Zn_{La} in A-type La2O3 (charge +1, spin 1, about Cs symmetry, nucleus: La with 7 O at 2.34 to 2.80 Å, 2.76 Å from the atom with the most spin, mean of 2 alike) was studied in DFT-HSE06 (remark: a lower, rearranged state exists; the isotropic part lacks core polarization), where its principal ¹³⁹La hyperfine value (smallest in size) equals -6.27 MHz, its principal ¹³⁹La hyperfine value (middle in size) equals -7.51 MHz and its principal ¹³⁹La hyperfine value (largest in size) equals -8.62 MHz.